Formula & System & Method & Remark & log10 of the reaction rate per free site in s⁻¹ from the gas phase at 1 Torr and 25 °C & log10 of the reaction rate per free site in s⁻¹ from the gas phase at 1 Torr and 250 °C & log10 of the reaction rate per free site in s⁻¹ from the gas phase at 1 Torr and 600 °C & Base-10 logarithm of the first-order rate constant in s⁻¹ for reaction of the adsorbed reactant at 25 °C & Base-10 logarithm of the first-order rate constant in s⁻¹ for reaction of the adsorbed reactant at 250 °C & Base-10 logarithm of the first-order rate constant in s⁻¹ for reaction of the adsorbed reactant at 600 °C \\
\hline
a-SiO2 with 4.1 F atoms/nm² & etch step (*O)3SiF + CF4(g) → (*O)2SiF2 + *OCF3 (CF4 breaking the Si-O back bond), at the Si atom initially bonded to one F (1.56 Å) and three O (1.61, 1.62, 1.64 Å), 1.64 Å bond cleaved, 1.45 nm² surface cell & transition-state theory on rev-vdW-DF2//r2SCAN+rVV10 & r2SCAN+rVV10 missed its lab check on barriers; one patch of a glass that a learned potential made; one site of one small amorphous model; the surface is metastable, as it has a lower form & -47.8 & -26.4 & -14.8 & -41.3 & -18.5 & -6.4 \\